r2SCAN+rVV10 run on Zn₃In₂S₆ (space group P3m1) finished: mean atoms-in-molecules (AIM) charge on Zn = 0.96 e, mean atoms-in-molecules (AIM) charge on In = 1.37 e, mean atoms-in-molecules (AIM) charge on S = -0.94 e
r2SCAN+U run on Na₂CaNiF₆ (space group P2₁/c) finished: mean atoms-in-molecules (AIM) charge on Na = 0.91 e, mean atoms-in-molecules (AIM) charge on Ca = 1.66 e, mean atoms-in-molecules (AIM) charge on Ni = 1.49 e, mean atoms-in-molecules (AIM) charge on F = -0.83 e
r2SCAN+U run on InNpCl₅ (space group C2/c) finished: mean atoms-in-molecules (AIM) charge on In = 0.87 e, mean atoms-in-molecules (AIM) charge on Np = 2.35 e, mean atoms-in-molecules (AIM) charge on Cl = -0.64 e
r2SCAN meta-GGA run on ScPd₂Si₂ (space group I4/mmm) finished: mean atoms-in-molecules (AIM) charge on Sc = 1.64 e, mean atoms-in-molecules (AIM) charge on Pd = -0.83 e, mean atoms-in-molecules (AIM) charge on Si = 0.01 e
r2SCAN meta-GGA run on iodopyromorphite (Pb₅(PO₄)₃I) finished: mean atoms-in-molecules (AIM) charge on Pb = 1.48 e, mean atoms-in-molecules (AIM) charge on P = 3.84 e, mean atoms-in-molecules (AIM) charge on O = -1.53 e, mean atoms-in-molecules (AIM) charge on I = -0.54 e
r2SCAN meta-GGA run on RbBeUS₄ (space group P2₁/m) finished: mean atoms-in-molecules (AIM) charge on Rb = 0.85 e, mean atoms-in-molecules (AIM) charge on Be = 1.67 e, mean atoms-in-molecules (AIM) charge on U = 2.21 e, mean atoms-in-molecules (AIM) charge on S = -1.18 e
r2SCAN meta-GGA run on TlIO₂F₂ (space group Pca2₁) finished: mean atoms-in-molecules (AIM) charge on Tl = 0.89 e, mean atoms-in-molecules (AIM) charge on I = 2.81 e, mean atoms-in-molecules (AIM) charge on O = -1.12 e, mean atoms-in-molecules (AIM) charge on F = -0.73 e
r2SCAN meta-GGA run on CdHfTeO₆ (space group P3̄1c) finished: mean atoms-in-molecules (AIM) charge on Cd = 1.44 e, mean atoms-in-molecules (AIM) charge on Hf = 2.72 e, mean atoms-in-molecules (AIM) charge on Te = 3.43 e, mean atoms-in-molecules (AIM) charge on O = -1.27 e
r2SCAN meta-GGA run on Zr₂CuZn (space group P4/mmm) finished: mean atoms-in-molecules (AIM) charge on Zr = 1.15 e, mean atoms-in-molecules (AIM) charge on Cu = -1.21 e, mean atoms-in-molecules (AIM) charge on Zn = -1.10 e
r2SCAN+rVV10 run on Ag₆IrCl₁₂ (space group R3̄) finished: mean atoms-in-molecules (AIM) charge on Ag = 0.73 e, mean atoms-in-molecules (AIM) charge on Ir = 1.17 e, mean atoms-in-molecules (AIM) charge on Cl = -0.46 e
r2SCAN meta-GGA run on KAgCO3 (space group Pcca) finished: mean atoms-in-molecules (AIM) charge on K = 0.88 e, mean atoms-in-molecules (AIM) charge on Ag = 0.57 e, mean atoms-in-molecules (AIM) charge on C = 2.33 e, mean atoms-in-molecules (AIM) charge on O = -1.26 e
r2SCAN+rVV10 run on C₇H₈O₄ (space group P2₁/c) finished: mean atoms-in-molecules (AIM) charge on C = 0.47 e, mean atoms-in-molecules (AIM) charge on H = 0.04 e, mean atoms-in-molecules (AIM) charge on O = -0.89 e
r2SCAN meta-GGA run on VRh8 (space group I4/mmm) finished: mean atoms-in-molecules (AIM) charge on V = 1.31 e, mean atoms-in-molecules (AIM) charge on Rh = -0.16 e
r2SCAN+rVV10 run on C16H18Cl2N2Pd (space group P-1) finished: mean atoms-in-molecules (AIM) charge on N = -1.21 e, mean atoms-in-molecules (AIM) charge on H = 0.05 e, mean atoms-in-molecules (AIM) charge on Pd = 0.77 e, mean atoms-in-molecules (AIM) charge on C = 0.12 e, mean atoms-in-molecules (AIM) charge on Cl = -0.57 e
r2SCAN meta-GGA run on Nb₄CoRh₅ (space group P1̄) finished: mean atoms-in-molecules (AIM) charge on Nb = 1.15 e, mean atoms-in-molecules (AIM) charge on Co = -0.34 e, mean atoms-in-molecules (AIM) charge on Rh = -0.85 e
r2SCAN+rVV10 run on EuPaAs₂ (space group R3̄m) finished: mean atoms-in-molecules (AIM) charge on Eu = 1.38 e, mean atoms-in-molecules (AIM) charge on Pa = 1.83 e, mean atoms-in-molecules (AIM) charge on As = -1.61 e
r2SCAN meta-GGA run on pyrochlore ytterbium pyrogermanate finished: mean atoms-in-molecules (AIM) charge on Yb = 2.16 e, mean atoms-in-molecules (AIM) charge on Ge = 2.56 e, mean atoms-in-molecules (AIM) charge on O = -1.35 e
r2SCAN meta-GGA run on La₂Ni₄AlGe₃ (space group P4̄m2) finished: mean atoms-in-molecules (AIM) charge on La = 1.52 e, mean atoms-in-molecules (AIM) charge on Ni = -0.74 e, mean atoms-in-molecules (AIM) charge on Al = 1.35 e, mean atoms-in-molecules (AIM) charge on Ge = -0.48 e
r2SCAN+rVV10 run on protactinium tetrachloride (PaCl₄) (space group I4₁/amd) finished: mean atoms-in-molecules (AIM) charge on Pa = 2.52 e, mean atoms-in-molecules (AIM) charge on Cl = -0.63 e
r2SCAN meta-GGA run on Ca₃Ni₂In₅ (space group P4/mbm) finished: mean atoms-in-molecules (AIM) charge on Ca = 1.34 e, mean atoms-in-molecules (AIM) charge on Ni = -0.72 e, mean atoms-in-molecules (AIM) charge on In = -0.52 e
r2SCAN meta-GGA run on Li₃CmSe₃ (space group R3̄) finished: mean atoms-in-molecules (AIM) charge on Li = 0.88 e, average Bader charge of Cm = 1.78 e, mean atoms-in-molecules (AIM) charge on Se = -1.47 e
r2SCAN+U run on NbMo2O6 (space group P42nm) finished: mean atoms-in-molecules (AIM) charge on Nb = 2.89 e, mean atoms-in-molecules (AIM) charge on Mo = 2.22 e, mean atoms-in-molecules (AIM) charge on O = -1.22 e
r2SCAN+rVV10 run on CsRbSn2Sb2 (space group P3m1) finished: mean atoms-in-molecules (AIM) charge on Cs = 0.69 e, mean atoms-in-molecules (AIM) charge on Rb = 0.73 e, mean atoms-in-molecules (AIM) charge on Sn = 0.00 e, mean atoms-in-molecules (AIM) charge on Sb = -0.71 e
r2SCAN+U run on bismuth ferrite (BiFeO₃) (space group R3̄c) finished: mean atoms-in-molecules (AIM) charge on Bi = 1.96 e, mean atoms-in-molecules (AIM) charge on Fe = 1.91 e, mean atoms-in-molecules (AIM) charge on O = -1.29 e